Calculated properties

| Formula | Symmetry | Theory | Exfoliation energy (E<sub>exf</sub>) [meV/Å^2] | per-atom exfoliation energy [meV per atom] | Monolayer density of states at the Fermi level [per eV per atom] | Monolayer work function [eV] | Single-layer total magnetization [μB per formula unit] |
|---|---|---|---|---|---|---|---|
| MnV<sub>2</sub>Te<sub>6</sub> | C2/m | r2SCAN+rVV10 | 22.5 | 94 | 0.43 | 5.04 | 5.74 |